Within mBJ, InBN2 in R3m is found to have an electron band mass of 0.26 m_0.
W₅S₆Se₄ in Cm (-0.8% biaxial strain parallel to (001)) was studied in r2SCAN+D3(BJ) (remark: doubtful), where its electron band mass equals 0.55 m_0.
Within RPBE, Mg₂CdHgTe₄ in Cm is found to have an electron band mass of 0.11 m_0.
ZrPtS4 in P2/m was studied in PBE+D3(BJ), where its electron band mass equals 0.42 m_0.